First-principles data

crystal; symmetry; case; method; remark; hole effective mass (harmonic mean over directions) [m_e]
Hg₂Pb₂SSe₃; P3m1; -; SOGGA11; -; 1.277
C₂N₂Te₂Se; Pnma; P = 1 GPa; r2SCAN+D3(BJ); -; 0.655
SOBr₂; P2₁/m; -; v2-sregTM; doubtful; 4.078
K₄Au₂PBi; Amm2; ε_[100] = +1%, uniaxial; LMBJ; doubtful; 1.930
Cs₃TaSe₄; I4̄2m; P = 1.5 GPa; optB88-vdW; -; 1.728
C₃H₁₂AlN; R3m; P = 2 GPa; HISS; doubtful; 3.009
InLiO₂; P6₃/mmc; cell parameters taken from YLiO₂; PBEsol; doubtful; 2.018
CaK₂Se₂; P3̄m1; -; r²SCAN; doubtful; 2.563
YScO₄; Cm; biaxially strained by +1% in the (001) plane, cell otherwise fixed; HSE06; doubtful; 1.858
SiO₂; P6₃22; ε_[112̄0] = -1.6%, uniaxial; LDA; doubtful; 1.624
CsYS2; R-3m; -; WC; -; 0.562
Rb₂CuAuI₆; I4/mmm; -; r²SCAN; -; 0.332